DFT results

ZrWMo₂Si₄ (space group Pmm2), Ag(W) center, 1 out of 4
functional: r2SCAN
substitution energy: 0.9 eV

Ge₃Si₃N₈ (space group Pm), In(Ge) center (site 3 of 3), 1 out of 6
functional: PBE+D3
remark: doubtful: it includes the strain energy of another functional's geometry
substitution energy: 3.2 eV

SnSi₅Ge₆ (space group Pm), Al(Si) center (site 4 of 5), 1 out of 10
functional: MACE-MPA-0 (machine-learned potential)
substitution energy: 0.1 eV

SiGe (space group R3̄m), C(Ge) center, biaxial ε∥ = -1% in (0001) ({111} in cubic indices), 1/14 substitution
functional: MACE-MPA-0 (machine-learned potential)
substitution energy: 1.6 eV

half-Heusler ZrCoSb, Sn(Sb) center, 1 out of 8
functional: LDA
remark: doubtful: it includes the strain energy of another functional's geometry
substitution energy: 1.1 eV

ScGaAlInO₆ (space group R3), Zn(Al) center, 1 out of 4
functional: PBE
remark: doubtful: it includes the strain energy of another functional's geometry
substitution energy: 5.8 eV

β-silicon nitride, Ge(N) center (site 1 of 2), 1 out of 16
functional: vdW-DF-cx
remark: doubtful: it includes the strain energy of another functional's geometry
substitution energy: 7.2 eV

rock-salt silver bromide, Zn(Ag) center, 1 out of 16
functional: PET-OMat-S (machine-learned potential)
substitution energy: -0.1 eV

Ga₂AlN₂P (space group P3m1), C(N) center (site 4 of 4), 1 out of 12
functional: PBE+D3(BJ)
remark: doubtful: it includes the strain energy of another functional's geometry
substitution energy: 1.1 eV

CSi₃ (space group P3m1), P(C) center (site 1 of 2), 1 out of 8
functional: LDA
remark: doubtful: it includes the strain energy of another functional's geometry
substitution energy: -0.4 eV

NaLuS2 (space group R-3m), Cd substituting for Na, 1 in 7
functional: r2SCAN
substitution energy: 3.0 eV

chalcopyrite CuGaSe2 (space group I-42d), Mn substituting for Cu, under -1.6% of biaxial strain in the (001) plane, 1 in 8
functional: WC
remark: doubtful: it includes the strain energy of another functional's geometry
substitution energy: 0.8 eV

La2Si2O7 (space group P21/m), N substituting for O (site 4 of 5), 1 in 28
functional: PBEsol
substitution energy: 5.6 eV

W3S5Se (space group Cm), Nb substituting for W (next to 5 S and 1 Se), 1 in 9
functional: PET-MAD-S 1.6+D3(BJ) (machine-learned potential)
substitution energy: -1.1 eV

Hf₂Ti₄C₃N₃ (space group C2), B(N) center (site 2 of 3), 1 out of 9
functional: PBE
substitution energy: 2.5 eV

ScVBr₆ (space group P3̄1m), Mg(Sc) center, 1 out of 6
functional: rVV10
substitution energy: 2.1 eV

In₄Al₄P₄Sb₃As (space group R3m), Pb(In) center (next to 3 P and 1 Sb), 1 out of 8
functional: r2SCAN
remark: doubtful: it includes the strain energy of another functional's geometry
substitution energy: 1.5 eV

SrAuSi₃ (space group I4mm), Pd(Au) center, (001) biaxial strain ε∥ = +0.75% (ordered-cell indexing), 1 of 9 sublattice sites
functional: MACE-MPA-0 (machine-learned potential)
substitution energy: -0.9 eV

Zr₃Tl (space group Pm3̄n), Au(Tl) center, 1 out of 8
functional: PET-OMAD-S (machine-learned potential)
substitution energy: -1.0 eV

CuAu-ordered InAlAs₂ (space group P4̄m2), Ge(Al) center, 1-in-8 doping, with +3% equibiaxial strain parallel to (001)
functional: PBE
substitution energy: 1.5 eV

Si2CGe (space group R3m), As substituting for C (site 2 of 2), 1 in 8
functional: PBEsol
substitution energy: -0.4 eV

TaNbCr4 (space group F-43m), Zr substituting for Ta, 1 in 4
functional: optB88-vdW
substitution energy: 0.2 eV

cotunnite-type calcium hydride, Bi(Ca) center, 1 out of 8
functional: PBE+D3(BJ)
remark: doubtful: it includes the strain energy of another functional's geometry
substitution energy: 4.7 eV

HfZr2TiSi4 (space group Pm), Sc substituting for Zr (site 1 of 2), 1 in 8
functional: PBE
substitution energy: 0.3 eV